DFT results

r2SCAN+rVV10 gives ordered Ba0.2Ca0.8Te (R-3m) a density of 4.56 g/cc, a formation energy ΔEcp relative to the most competing phases of 19 meV atom⁻¹ and a cohesive energy (E_coh) of 4.31 eV per atom. r2SCAN+rVV10 predicts that potassium hexafluoroplatinate(IV) (K2PtF6) (P42/m) has a density of 4.20 g/cc and a cohesive energy (E_coh) of 3.83 eV per atom. r2SCAN+rVV10 predicts that TlSn2Br5 (I4/mcm) has a density of 5.70 g/cc, a formation energy ΔEcp relative to the most competing phases of -17 meV atom⁻¹ and a cohesive energy (E_coh) of 2.97 eV per atom. PBE gives CaPd3 (Pm-3m) a density of 8.48 g/cc, a cohesive energy (E_coh) of 3.76 eV per atom and a N(EF) of 0.87 per eV per atom. r2SCAN+rVV10 gives Li4TiS4 (I222) a density of 1.93 g/cc, a formation energy ΔEcp relative to the most competing phases of 59 meV atom⁻¹ and a cohesive energy (E_coh) of 4.12 eV per atom. r2SCAN predicts that elpasolite Cs2KYF6 has a density of 4.01 g/cc, a formation energy ΔEcp relative to the most competing phases of -20 meV atom⁻¹ and a cohesive energy (E_coh) of 4.76 eV per atom. r2SCAN predicts that ThSn3N (R-3m) has a density of 7.88 g/cc, a formation energy ΔEcp relative to the most competing phases of 149 meV atom⁻¹, a cohesive energy (E_coh) of 4.77 eV per atom and a N(EF) of 0.40 per eV per atom. optB86b-vdW gives PbZnF6 (R-3) a density of 5.82 g/cc and a formation energy ΔEcp relative to the most competing phases of -25 meV atom⁻¹. r2SCAN predicts that W4TcP5 (C2) has a density of 11.45 g/cc, a formation energy ΔEcp relative to the most competing phases of 15 meV atom⁻¹, a cohesive energy (E_coh) of 5.96 eV per atom and a N(EF) of 0.31 per eV per atom. r2SCAN predicts that potassium lanthanum fluoride (KLaF4) (P4/mmm) has a density of 4.08 g/cc and a formation energy ΔEcp relative to the most competing phases of 19 meV atom⁻¹. r2SCAN gives Sc2Zr3Pt3 (P63/mcm) a density of 10.08 g/cc, a formation energy ΔEcp relative to the most competing phases of 67 meV atom⁻¹, a cohesive energy (E_coh) of 6.24 eV per atom and a N(EF) of 0.81 per eV per atom. r2SCAN+rVV10 predicts that Ba2P2Se6 (P21/c) has a density of 4.70 g/cc, a formation energy ΔEcp relative to the most competing phases of -72 meV atom⁻¹ and a cohesive energy (E_coh) of 3.99 eV per atom. PBE predicts that CsBa4Au5 (Cmcm) has a density of 7.70 g/cc, a formation energy ΔEcp relative to the most competing phases of 16 meV atom⁻¹, a cohesive energy (E_coh) of 3.01 eV per atom and a N(EF) of 0.62 per eV per atom. r2SCAN gives LuPS (Pnma) a density of 7.15 g/cc, a formation energy ΔEcp relative to the most competing phases of -7 meV atom⁻¹, a cohesive energy (E_coh) of 5.26 eV per atom and a N(EF) of 0.01 per eV per atom. r2SCAN predicts that Th2GaAs (P4/mmm) has a density of 9.08 g/cc, a formation energy ΔEcp relative to the most competing phases of 62 meV atom⁻¹, a cohesive energy (E_coh) of 5.44 eV per atom and a N(EF) of 0.42 per eV per atom. r2SCAN+rVV10 predicts that Sr9Sb2Se6 (P-31m) has a density of 4.25 g/cc, a formation energy ΔEcp relative to the most competing phases of 87 meV atom⁻¹ and a cohesive energy (E_coh) of 4.28 eV per atom. r2SCAN+D4 predicts that ZnSbO2Cl (Cmcm) has a density of 3.97 g/cc. r2SCAN+rVV10 gives Ba2SnP2 (Pnma) a density of 4.35 g/cc, a formation energy ΔEcp relative to the most competing phases of 86 meV atom⁻¹ and a cohesive energy (E_coh) of 3.97 eV per atom. r2SCAN predicts that Ta9O21(AsO4) (I-4) has a density of 7.41 g/cc, a formation energy ΔEcp relative to the most competing phases of -18 meV atom⁻¹ and a cohesive energy (E_coh) of 7.09 eV per atom. r2SCAN predicts that epsilon-Cu3Sb (Pmmn) has a density of 8.90 g/cc, a formation energy ΔEcp relative to the most competing phases of 101 meV atom⁻¹, a cohesive energy (E_coh) of 3.46 eV per atom and a N(EF) of 0.25 per eV per atom. r2SCAN gives HoNi4P2 (P42/mnm) a density of 8.69 g/cc, a formation energy ΔEcp relative to the most competing phases of 3 meV atom⁻¹ and a N(EF) of 0.70 per eV per atom. r2SCAN+rVV10 predicts that FeAsP3 (P21) has a density of 4.96 g/cc, a formation energy ΔEcp relative to the most competing phases of 113 meV atom⁻¹ and a cohesive energy (E_coh) of 3.94 eV per atom. r2SCAN gives Rb2PtAs2 (Cmcm) a density of 5.54 g/cc and a cohesive energy (E_coh) of 3.20 eV per atom. r2SCAN predicts that Lu3Ir (Pnma) has a density of 12.14 g/cc, a formation energy ΔEcp relative to the most competing phases of -5 meV atom⁻¹, a cohesive energy (E_coh) of 5.69 eV per atom and a N(EF) of 0.66 per eV per atom.